Simulation summary

HfTi<sub>2</sub>O, (100) film, approximately 9 Å thick, indexed in the ordered unit cell, with Mo on the outermost Ti sites by HSEsol+SOC -> electron work function 4.01 eV
Zr<sub>2</sub>ZnAl (100) in I4/mmm, 6.4 Å thick film by PBEsol -> electron work function 3.72 eV
MgLa<sub>2</sub>Cu<sub>2</sub> (101) in P4/mbm, 7.0 Å thick film by r2SCAN -> electron work function 2.84 eV
ReOF<sub>2</sub>, sheet by r2SCAN -> electron work function 7.16 eV
Zr<sub>5</sub>TaZn<sub>4</sub> (110) in P4/mmm, 7.1 Å thick film by HSE06 -> electron work function 4.11 eV
Pt<sub>3</sub>TaTeSe<sub>7</sub>, sheet by MS-B86bl (remark: doubtful) -> electron work function 4.46 eV
LaCo<sub>2</sub>Ga<sub>5</sub> (010) in Immm, 6.8 Å thick film by HSE03 -> electron work function 4.02 eV
Ca<sub>2</sub>Sn<sub>2</sub>AsP (110) in P4mm, 8.9 Å thick film by PBEsol (remark: doubtful: the k-mesh, or the interpolation on it, may be too coarse) -> electron work function 3.67 eV